- a-InGaZnO₄ (low density, 4.75 g/cc), In atom (bonded to 6 O; to 5 O without the defect; 2.85 Å from the defect) at interstitial H (charge +1; as a hydroxyl; nearest metals In at 2.8 Å, In at 2.8 Å, Ga at 2.8 Å, In at 2.9 Å and Ga at 2.9 Å): DFT-r2SCAN (remark: not checked against measurements; a learned potential made the glass; without the cell's charged background, about 0.2 eV higher per unit of positive charge; with the core hole its sign may differ) In 1s binding energy shift in the initial-state approximation, relative to the In mean in the pristine film 0.56 eV, ΔEB(In 1s, initial state) with respect to the same site in the defect-free cell 0.41 eV